ωB97X-D3(BJ) gives the TaBr2Cl3 + HCl → TaBrCl4 + HBr TS (protolysis, gas phase) (singlet reaction channel) a bond-breaking Ta···Br distance of 2.73 Å, a breaking-bond Ta-Br MBO of 0.58, a bond-breaking H···Cl distance of 1.59 Å, a breaking-bond H-Cl MBO of 0.41, an interatomic distance R(Ta-Cl) of the incipient bond of 2.54 Å and a Mayer bond order between the bond-forming Ta and Cl atoms of 0.63.
ωB97X-D3(BJ) predicts that the Ta(OH)2Br3 + H2O → Ta(OH)3Br2 + HBr TS (protolysis, gas phase) (singlet pathway, elementary step 1 of 2) has a d(Ta–Br) for the bond broken by the reaction of 3.52 Å, a Ta–Br Mayer BO (bond cleaved in the reaction) of 0.22, a d(H–O) for the bond broken by the reaction of 1.02 Å, a H–O Mayer BO (bond cleaved in the reaction) of 0.80, a tantalum–oxygen distance for the bond that the reaction forms of 2.22 Å and a Ta-O MBO (bond formed on reaction) of 0.46.
ωB97X-D3(BJ) predicts that the gas-phase TaBr5···SiH2I2 adduct formed prior to ligand exchange to TaBr4I and SiH2BrI (spin singlet) has a d(Ta–Br) for the bond broken by the reaction of 2.49 Å, a Ta–Br Mayer BO (bond cleaved in the reaction) of 1.05, a d(Si–I) for the bond broken by the reaction of 2.45 Å, a Si–I Mayer BO (bond cleaved in the reaction) of 1.02, a tantalum–iodine distance for the bond that the reaction forms of 3.00 Å and a Ta-I MBO (bond formed on reaction) of 0.47.
ωB97X-D3(BJ) gives the gas-phase ligand-exchange reaction TaBr5 + BCl3 → TaBr4Cl + BBrCl2 a r(Ta–Br) of the reacting bond in the first reactant of 2.46 Å, a Mayer bond order in reactant 1 of the Ta–Br bond involved in the reaction of 1.15, an atomic charge of Ta in the first reactant from Hirshfeld population analysis of 0.48 e, a B–Cl bond length (reacting bond, second reactant) of 1.74 Å, a Mayer bond index for the B-Cl bond that reacts in the second reactant of 1.33 and a Hirshfeld charge of the boron atom in the second reactant of 0.16 e.
ωB97X-D3(BJ) gives the reactant complex of the gas-phase insertion TaBr5 + SiHCl → Ta(SiHBrCl)Br4 (singlet) a d(Ta–Br) for the bond broken by the reaction of 2.65 Å, a Ta–Br Mayer BO (bond cleaved in the reaction) of 0.61, a tantalum–silicon distance for the bond that the reaction forms of 3.22 Å, a Ta-Si MBO (bond formed on reaction) of 0.22, a silicon–bromine distance for the bond that the reaction forms of 2.46 Å and a Si-Br MBO (bond formed on reaction) of 0.70.